1. NiPd in R$\bar{3}$m, Co dopant on a Ni site, x_Co = 25%: r²SCAN DOS near E$_{F}$ (about ±0.4 eV) 1.136 states/eV per atom, spin polarization around the Fermi energy -74.69 %, total spin magnetic moment of the cell 5.51 Bohr magnetons, maximum site-projected spin moment 2.263 Bohr magnetons